When an In atom (bonded to 5 O; 3.09 Å from the defect) at an O vacancy (charge 0; the missing O was bonded to 1 Ga and 2 Zn; nearest metals Ga at 1.5 Å, Zn at 1.7 Å, Zn at 2.8 Å, In at 3.1 Å and Ga at 3.6 Å) in a-InGaZnO4 at a low density of 4.75 g/cm³ is calculated with HSE06 on r2SCAN geometries (remark: such values missed their lab check, which had only other elements; a learned potential made the glass), the ¹¹⁵In NQCC (C_Q) is -129 MHz.